Compound; Symmetry; Case; Theory; Remark; Result; lab value
WIn6O12; No. 148; +3% (0001) biaxial strain, out-of-plane dimension fixed; DFT-r2SCAN; -; static dielectric constant 92; -
Zn4MgSeTe4; No. 160; at p = 4 GPa; DFT-r2SCAN; -; "lattice constant a 4.201 Å; lattice constant c 51.84 Å; density 5.501 g/cm³; mean distance to the nearest neighbour 2.548 Å; shortest distance from Te to its first shell of neighbours 2.579 Å; longest distance from Te to its first shell of neighbours 2.719 Å"; -
Co4WMoAl6; No. 139; -; DFT-PBEsol; without LO-TO splitting; highest zone-center phonon 405 cm⁻¹; -
AuPdO2; No. 10; -; MACE-MPA-0 (machine-learned potential); -; highest zone-centre vibration of the computed cell 509.6 cm⁻¹; -
Y3PSe2; No. 164; -; vdW-DF3-opt2; -; density of states within about 0.2 eV of the Fermi level 0.415 states/eV per atom; -
Ga3InTe3S; No. 156; under biaxial strain of -2% in the (0001) plane; rVV10; -; volume 30 Å³ per atom; -
PoAlGaSe4; No. 82; -; PET-MAD-S 1.6 (machine-learned potential); -; lowest optical phonon at the zone centre (negative if imaginary) 82.81 cm⁻¹; -
AlAuNiZr; No. 187; -; SevenNet-0 (machine-learned potential); -; "shear modulus (Hill average) 31.57 GPa; Young's modulus (Hill average) 88.35 GPa; elastic constant C11 185.8 GPa; elastic constant C12 133.9 GPa; elastic constant C13 116.5 GPa; elastic constant C33 207.1 GPa"; -
Rb2SiF2Cl4; No. 12; -; BEEF-vdW; -; volume 27 Å³ per atom; -
Ti5S2Se6Te2; No. 156; -; PET-OMat-S (machine-learned potential); doubtful: it includes the strain energy of another functional's geometry; formation energy -1.1 eV per atom; -
BiLiCl6; No. 149; -; DFT-r2SCAN; doubtful; hole mass (harmonic mean over directions) 2.276 m_e; -
CuMo3; No. 65; -; PET-OMAD-S (machine-learned potential); -; "shear modulus (Hill average) 79.43 GPa; Young's modulus (Hill average) 213.7 GPa; Poisson's ratio (Hill average) 0.345; longitudinal speed of sound in a polycrystal 5.770 km/s; transverse speed of sound in a polycrystal 2.804 km/s; elastic Debye temperature 385.2 K"; -
MgLiSeCl; No. 160; -; DFT-r2SCAN; -; calculated band gap 3.7 eV; -
AlSc5Sb6; No. 146; -; MACE-MPA-0 (machine-learned potential); -; volume 32 Å³ per atom; -
BaInBi; P3m1; -; DFT-PBEsol; -; elastic Debye temperature 143.1 K; -
BiAs3S2Te4; No. 160; -; HSE06+D3(BJ); -; volume 25 Å³ per atom; -
Al2AsSb; No. 156; -3.6% (10-10) biaxial strain, out-of-plane dimension fixed; DFT (LDA); -; calculated smallest direct gap 0.197 eV; -
BeZnS2; P3m1; -3% uniaxial strain along [1-100], other dimensions held; DFT-PBEsol; -; "energy relative to the unstrained cell 7.581 meV/atom; uniaxial stress, positive in tension -4.522 GPa"; -
WAl5; R32; +1.2% uniaxial strain along [1-100]; DFT-HSE06; -; lowest optical phonon at the zone centre (negative if imaginary) 154.2 cm⁻¹; -
BaRu2GeP; I4mm; -; DFT-HSE06; -; bulk modulus 76 GPa; -
Al2PtHf6; No. 189; under biaxial strain of -2% in the (11-20) plane; DFT-r2SCAN; -; strain normal to the (11-20) plane 1.637 %; -
Al6CuAg; No. 65; -; PET-OMAD-S (machine-learned potential); -; bulk modulus 84 GPa; -
Al4Ni3Y; No. 229; -; LAK; doubtful: it includes the strain energy of another functional's geometry; energy of mixing from YAl and NiAl in the Pm-3m structure 593.8 meV/atom; -
PtSbTe; No. 31; -; DFT-r2SCAN; -; density of states within about 0.2 eV of the Fermi level 0.506 states/eV per atom; -
Bi2Ba2O2S3; No. 12; -2.25% (100) biaxial strain, out-of-plane dimension fixed; optB88-vdW; -; calculated smallest direct gap 1.785 eV; -
ZnCd3Ca2O6; No. 5; -; DFT-HSE06; -; calculated smallest direct gap 2.615 eV; -
AgLiPd2Zr2; No. 38; -; DFT-PBEsol; -; "density of states within about 0.4 eV of the Fermi level 0.567 states/eV per atom; highest zone-centre vibration of the computed cell 454.6 cm⁻¹"; -
Ga5As4Sb; No. 119; lattice parameters set to In5As4Sb values; DFT-r2SCAN; without LO-TO splitting; highest zone-center phonon 213 cm⁻¹; -
MnRb2Cl4Br2; No. 139; -; rSCAN; -; electron effective mass 0.84 electron masses; -
rock salt sodium bromide; No. 225; -; DFT (LDA); -; "shear modulus (Hill average) 14.23 GPa; Young's modulus (Hill average) 36.27 GPa; elastic constant C11 58.04 GPa; elastic constant C12 11.18 GPa; elastic constant C44 10.07 GPa; Poisson's ratio (Hill average) 0.274"; shear modulus = 11.58 GPa (NaCl structure, polycrystal, 298 K, Voigt-Reuss-Hill average of single-crystal constants, from single-crystal elastic constants), Young's modulus = 29 GPa, C11 = 38.7 GPa (rock-salt, single crystal, 293 K), C12 = 9.9 GPa, C44 = 9.98 GPa (cubic, single crystal, 300 K), Poisson's ratio = 0.264 (rock salt, 295 K, Hill average of single-crystal constants, ultrasonic pulse)
Ag2CdSiTe4; I-42m; on the lattice of Ag2CdGeTe4; HSE12; -; calculated smallest direct gap 1.343 eV; -
Pt5IrNb2; No. 139; under uniaxial strain of -1% in the [100] direction; DFT-r2SCAN; -; volume 15 Å³ per atom; -